Crystal; Symmetry; System; Method; Theoretical band gap [eV]
ReVS2Se2; #156; at 1.5 GPa; PBE+D3(BJ); 0.0